We ran HSE06 on a substitutional Ca impurity at the Ga site paired with a substitutional Mg impurity at the Ga site in gallium mononitride (charge -1, spin 1/2, about Cs symmetry, nucleus: Ga with 4 N at 1.90 to 1.97 Å, 3.43 Å from the atom with the most spin, mean of 2 alike) and found that its CQ(⁶⁹Ga) is -12.7 MHz, its quadrupole asymmetry parameter is 0.70, its net spin within the atom's Voronoi cell is -0.001 electrons and its p contribution to the site's PAW-sphere spin magnetisation is -0.001 electrons.